DFT results

Q: What does HSE06 give for an added C atom (bonded to 1 O at 1.21 Å and 2 Si at 1.87 to 1.97 Å; 5.7 Å into the amorphous SiO2 from the interface) at interstitial C (charge 0; 5.7 Å into the amorphous SiO2 from the interface) in a stack of SiO2/4H-SiC(1-100) (remark: one small model of the interface)?
A: The q_IAO(C) in the ground state is -0.19 e.